Calculated properties

Task: estimate the LDA on r²SCAN+rVV10 geometries result for a freestanding ZrO2 membrane with (100) faces and 6 cation layers, derived from the polar oIII polymorph (Pca2_1) (Ps ∥ c, clean 1×2 surface supercell, 1 Nb_Zr and 1 N_O per 51 Å² cell, placed in cation layer 2) (remark: the same calculation in r2SCAN+rVV10 missed its lab check; the doped film is only metastable with the dopants in the middle).
Answer: segregation energy from the film's middle (negative if favorable) -0.156 eV per Nb